Computed values

| compound | space group | system | functional | remark | surface energy [J/m²] |
|---|---|---|---|---|---|
| Sr₅SSe₄ | I4/mmm | (100) facet, 8.7 Å thick film | DFT (LDA) | doubtful: it includes the strain energy of another functional's geometry | 0.8 |
| AgNi₂Co₃ | P-6m2 | (11-20) facet, 5.1 Å thick film | DFT (r2SCAN) | - | 1.9 |
| Ni₅PdCo | R3m | (11-20) facet, 3.8 Å thick film | vdW-DF-C09 | doubtful: it includes the strain energy of another functional's geometry | 2.9 |
| MoTi₃Si₄ | Cmc2₁ | (010) facet, 9.9 Å thick film | HISS+SOC | doubtful: it includes the strain energy of another functional's geometry | 2.6 |
| YB2C | Pbam | (100) surface, 10.0 Å film | MS-B86bl | doubtful: it includes the strain energy of another functional's geometry | 2.4 |
| VCaGe₃ | P6₃/mmc | (11-20) facet, 9.2 Å thick film | SevenNet-0 (machine-learned potential) | - | 1.0 |
| CoNiCu3 | R3m | (11-20) surface, 3.7 Å film | HISS | doubtful: it includes the strain energy of another functional's geometry | 1.4 |
| MoPt3 | Pmmm | (110) surface, 9.0 Å film | DFT-PBEsol | - | 2.1 |
| NbTa₂TiC₄ | P4mm | (110) facet, 11.0 Å thick film | DFT (r2SCAN) | - | 1.7 |
| chalcopyrite CuBSe₂ | - | (110) facet, 7.4 Å thick film | DFT (r2SCAN) | - | 0.3 |
| Al₂Au₈Mg | C2/m | (001) facet, 12.4 Å thick film | PET-OMAD-S (machine-learned potential) | - | 1.1 |
| GaAl₂P₂As | Imm2 | (010) facet, 5.9 Å thick film | DFT (r2SCAN) | - | 1.0 |
| Sn₂Ge₃Se₄Te | Cm | (010) facet, 6.1 Å thick film | r2SCAN+SOC | doubtful: it includes the strain energy of another functional's geometry | 0.3 |
| Al₃Pt₂Sr₂ | C2/m | (001) facet, 12.9 Å thick film | hybrid DFT (HSE06) | doubtful: it includes the strain energy of another functional's geometry | 1.0 |
| Pb2Sn4S3Se3 | P2/m | (110) surface, 3.6 Å film | DFT (LDA) | doubtful: it includes the strain energy of another functional's geometry | 0.6 |
| BiPtBa | P6₃/mmc | (11-20) facet, 4.7 Å thick film | PET-MAD-S 1.6 (machine-learned potential) | - | 0.5 |